Calculated properties

Ga4Ag2PdBa [R-3m] | GGA-PBEsol | elastic constant C33: 89.77 GPa | elastic constant C44: 22.96 GPa | Poisson's ratio (Hill average): 0.360 | longitudinal speed of sound in a polycrystal: 3.498 km/s | transverse speed of sound in a polycrystal: 1.635 km/s | elastic Debye temperature: 201.4 K
Ta3Ti3GeSi2 [P-62m] | GGA-PBEsol | elastic constant C33: 258.3 GPa | elastic constant C44: 115.7 GPa | highest zone-centre vibration of the computed cell: 426.2 cm⁻¹ | Poisson's ratio (Hill average): 0.287 | longitudinal speed of sound in a polycrystal: 5.684 km/s | transverse speed of sound in a polycrystal: 3.106 km/s
Pb2GeBr6 [P-31m] | vdW-DF2 | elastic constant C33: 17.48 GPa | elastic constant C44: 5.64 GPa | Poisson's ratio (Hill average): 0.305
Ir3Si2 [P-3m1] | GGA-PBEsol | elastic constant C33: 313.7 GPa | elastic constant C44: 146.4 GPa | Poisson's ratio (Hill average): 0.311 | longitudinal speed of sound in a polycrystal: 5.296 km/s | transverse speed of sound in a polycrystal: 2.772 km/s | elastic Debye temperature: 382.9 K
SnY8Sb3Te4 [R-3m] | GGA-PBEsol | elastic constant C33: 92.87 GPa | elastic constant C44: 56.73 GPa | Poisson's ratio (Hill average): 0.258
Ga5Co4Rh [P4/mmm] | GGA-PBEsol | elastic constant C33: 271.6 GPa | elastic constant C44: 112.5 GPa | largest spin moment on one atom: 0.184 μB | Poisson's ratio (Hill average): 0.340 | longitudinal speed of sound in a polycrystal: 5.572 km/s | transverse speed of sound in a polycrystal: 2.741 km/s
NiCaSi3 [I4mm] | GGA-PBEsol | elastic constant C33: 189.6 GPa | elastic constant C44: 70.10 GPa | Poisson's ratio (Hill average): 0.271 | longitudinal speed of sound in a polycrystal: 6.874 km/s | transverse speed of sound in a polycrystal: 3.852 km/s | elastic Debye temperature: 509.4 K
W2Al5 [P4/mbm] | GGA-PBEsol | elastic constant C33: 410.4 GPa | elastic constant C44: 58.27 GPa | Poisson's ratio (Hill average): 0.266 | longitudinal speed of sound in a polycrystal: 5.964 km/s | transverse speed of sound in a polycrystal: 3.369 km/s | elastic Debye temperature: 441.8 K